Calculated properties

Crystal	Space group	System	Theory	Remark	Result
HfZrO4	Pc	Sr on Hf's site next to a vacancy of O, polar orthorhombic phase, Hf and Zr in alternate (001) planes, charge +1, spin 1/2, on the O site with 2 Hf and 1 Zr at a mean 2.11 Å, about C1 symmetry, nucleus: Zr with 7 O at 2.07 to 2.26 Å, 2.07 Å from the atom with the most spin	HSE06	this charge is never the stable one; the isotropic part lacks core polarization	anisotropic component (A∥ − A_iso)/2 of the ⁹¹Zr hyperfine tensor -0.73 MHz
4H-silicon carbide	-	sulfur–vacancy complex (S_C–V_C), global-minimum configuration found for each charge state	HSE06	not checked against measurements	(+/2+) thermodynamic transition level above the valence band edge 1.59 eV; ∂(ε(+2/+1) − E_VBM)/∂P -2 meV/GPa; pressure coefficient of EC − ε(+2/+1) 5 meV/GPa
(10-10) face of GaN whose topmost Ga atoms each carry one NH2 and whose topmost N atoms each carry one H	-	band of the bend of NH bonded to Ga and Si (the higher in wavenumber of 2 such; one mode per cell) at the reacting site after the step N-H* + SiMe3(NMe2) → N-SiMe3* + HNMe2, cell covering 1.0 square nanometres	PBEsol	not checked against measurements; another conformer than in r2SCAN+rVV10; the product may have lower forms	IIR per cell (E ⊥ surface) 26 km/mol
non-crystalline In-Ga oxide of metal composition In:Ga = 1:2	-	O atom (bonded to 3 Ga; 2.35 Å from the defect) at an O vacancy (charge 0; the missing O was bonded to 2 Ga; nearest metals Ga at 1.6 Å, Ga at 1.7 Å, Ga at 2.6 Å, In at 3.3 Å and In at 3.5 Å)	LAK on r2SCAN geometries	such values missed their lab check; a learned potential made the glass	nuclear quadrupole coupling constant C_Q of ¹⁷O 3.97 MHz
cobalt disilicide	Fm-3m, no. 225	antisite disorder, LRO parameter S = 0.50 (S = 1 ordered, S = 0 random), ferromagnetic starting moments, static lattice, direction-averaged, two-current model with spin channels in parallel	r2SCAN + Kubo-Greenwood on PBEsol geometries	not checked against measurements; spin mixing could raise it; the lattice partly rebuilt itself on relaxing; a cell changed shape, which a film might not allow; not fully relaxed; this functional tends to overestimate metals' moments	residual resistivity ρ0 213 μΩ-cm
reaction Al(N(CH3)2)* + H* → Al* + HN(CH3)2* on Al/Cu-terminated η2-CuAl(001) (axes b < c < a)	-	-	RPBE//rev-vdW-DF2	the saddle is only one stage's, and another may be higher; a lower path, on which other bonds change too, may exist; DFT didn't follow the whole path	ETS − EIS, with the reactants adsorbed separately as the initial state 1.19 eV
SiH3CH3* scission to SiH2CH3* + H* over Ni-terminated δ-phase Ni2Si (100) (lattice axes b < a < c) carrying 5.7 preadsorbed CO per nm²	-	1.05 nm² of surface per periodic cell	harmonic transition-state theory on r2SCAN+rVV10//rev-vdW-DF2	the same calculation in rev-vdW-DF2 missed its lab check on clean surfaces' barriers; the layer rearranges into a higher form than its reference, and a lower one may exist; no saddle was found on the path	log₁₀ of the forward rate constant kf (s⁻¹) at 200 °C 12.8; log₁₀ of the forward rate constant kf (s⁻¹) at 300 °C 12.9; log₁₀ of the forward rate constant kf (s⁻¹) at 400 °C 13.1; 300 °C reverse rate constant per site at unit coverages, log10(k/s⁻¹) 12.6; common logarithm of the reaction probability per surface collision from the gas phase at 300 °C, layer blocking not included 0.0
monoclinic zirconia	-	aluminum–scandium complex (Al_Zr–Sc_Zr), charge -1, spin 1/2, about C1 symmetry, nucleus: Zr with 7 O at 2.05 to 2.31 Å, 2.31 Å from the atom with the most spin	DD-PBE0 on HSE06 geometries	this charge is never the stable one; the isotropic part is numerically unsure by about 3 MHz; the isotropic part lacks core polarization	a_iso(⁹¹Zr) 8.98 MHz
gaseous Ru(OAc)3	-	name: tris(acetato)ruthenium	G0W0@ωB97X-D3(BJ)//ωB97X-D3(BJ)	not checked against measurements	binding energy of the occupied level numbered 7 from the HOMO, degenerate sets counted once 11.7 eV; binding energy of the occupied level numbered 8 from the HOMO, degenerate sets counted once 12.0 eV; binding energy of the occupied level numbered 9 from the HOMO, degenerate sets counted once 12.4 eV; binding energy of the occupied level numbered 10 from the HOMO, degenerate sets counted once 12.7 eV; binding energy of the occupied level numbered 11 from the HOMO, degenerate sets counted once 13.8 eV; binding energy of the occupied level numbered 12 from the HOMO, degenerate sets counted once 14.2 eV
Ge(111) capped by a monolayer of H, one on each topmost Ge	-	etch step (*Ge)3Ge(OCH3) + HF(g) → (*Ge)2GeF(OCH3) + *GeH (HF breaking the Ge-Ge back bond), simulation cell with a 1.25 nm² cross-section parallel to the surface	RPBE//r2SCAN+rVV10	not checked against measurements	energy of adsorption before the reaction step (negative if bound) -0.30 eV; reaction energy relative to the separated reactants 0.74 eV
amorphous Al2O3 with 7.2 OH per nm²	-	band of the Al-O stretch of OH bonded to Al (mixed with the antisymmetric Al-O stretch of OH bonded to three Al; the 3rd highest in wavenumber of 3 such; one mode per cell), 1.1 nm² cell	r2SCAN+rVV10	such values missed their lab check in r2SCAN+rVV10; one small patch, and a learned potential made the glass; less sure, as it couples to atoms that were held	harmonic vibrational wavenumber ν̃ 678 cm-1
rhombohedral bismuth selenide	R-3m, no. 166	cobalt on the bismuth site	DD-RSH-CAM	this charge state isn't settled	nearest-neighbour Co–Se distance, charge state -1 2.63 angstrom; displacement of Co from the lattice site in charge state -1 0.09 angstrom